DFT results

Compound & Symmetry & System & Functional & Result \\
\hline
L12 Rh$_{3}$Ti & - & ε = +3% along [111], all other strain components zero & MS2 & electronic density of states near the Fermi level (within about 0.2 eV) 0.809 states/eV per atom; average band velocity magnitude at E$_{F}$ 4.266 10⁵ m/s \\
Cd2Si2Bi3Sb & C2 & - & DFT-r2SCAN & heat of formation 0.15 eV per atom \\
AgZnInS3 & Cm & - & GW (G0W0@HSE06) & calculated band gap E$_{g}$ 1.85 eV \\
ordered NaMgAs$_{0.5}$Sb$_{0.5}$ & P4mm & - & DFT-r2SCAN & average volume per atom 25.1 Å³/atom \\